Calculated properties

| formula | case | method | remark | breaking Rh-C bond distance at the TS [Å] | imaginary frequency of the transition state (magnitude, rigid slab) [cm⁻¹] | q$_{ads}$(TS), net Bader charge [e] | ΔE$_{ZPE}$‡ for the forward reaction [eV] |
|---|---|---|---|---|---|---|---|
| the reaction Rh(acac)(CO)2* → Rh(acac)(CO)* + CO* on Rh(111) precovered with 10.2 O per nm² | 1.57 nm² cell, acac: acetylacetonate | rev-vdW-DF2 | DFT didn't follow the whole path | 2.51 | 130 | 0.59 | -0.03 |